Computed values

| crystal | symmetry | functional | C33 [GPa] | C44 [GPa] | Poisson's ratio (Hill) | longitudinal sound velocity v_l (polycrystalline) [km/s] | speed of sound (shear waves, polycrystal) [km/s] | Debye temperature derived from elastic moduli [K] |
|---|---|---|---|---|---|---|---|---|
| NbSi3C4 | No. 156 | GFN1-xTB (tight binding) | 339.8 | 61.71 | 0.279 | 8.586 | 4.750 | 690.0 |